Calculated properties

compound	space group	method	heat of formation [eV/atom]	measured
RbNdO2	R-3m, no. 166	r²SCAN	-2.8	-
wolframite-type gallium orthoniobate	-	r²SCAN	-2.6	-
ordered Cd0.2Zn0.8Te	P3m1, no. 156	r2SCAN+rVV10	-0.5	-
BiCrO4	P2/c	r2SCAN+U+rVV10	-1.6	-
AsPO5	P212121, no. 19	r²SCAN	-1.7	-
YCu2InO4	P-3m1, no. 164	r²SCAN	-1.9	-
CaPtAs	I41md, no. 109	r²SCAN	-1.1	-
Gd2Si2O7	P41212	r²SCAN	-3.4	-
titanium tin carbide MAX phase	-	r²SCAN	-0.8	-
Sr3Ge2O7	I4/mmm, no. 139	r²SCAN	-2.6	-
antifluorite diberyllium carbide	-	r²SCAN	-0.3	formation enthalpy = -117.15 kJ/mol (298.15 K)
glaserite-type K3LuV2O8	-	r²SCAN	-2.8	-
magnesium thioaluminate	R-3m, no. 166	r2SCAN+rVV10	-1.4	-
langasite-type La3Zn3Ge2SbO14	-	r²SCAN	-2.4	-
Cu3AsSeS3	Cm, no. 8	r²SCAN	-0.3	-
Ba3LaInS6	R-3c	r2SCAN+rVV10	-2.2	-